Calculated properties

At the DFT-PBEsol level, Sn2Si5C4Ge3 (Cm) shows a formation energy per atom of 0.34 eV/atom.

At the DFT-r2SCAN level, Cd3MgO4 (Cmmm, orthorhombic) shows a formation energy per atom of -1.62 eV/atom.